First-principles data

formula, space group, case, method, calculated band gap [eV], experiment
LiBiO3 (lithium bismuthate), "R3c, no. 161", -, GW (G₀W₀@PBE), 1.57, LiBiO3 (Pccn): optical gap 1.7 eV (diffuse reflectance)
HfPtSe4, "P2_1/m, no. 11", -, rev-vdW-DF2, 0.48, -
Al2NAs, "R3m, no. 160", constrained to the Al2NP lattice, revPBE+D3(BJ), 0.00, -
In3Al3N5P, "P3m1, no. 156", -, HSEsol, 0.00, -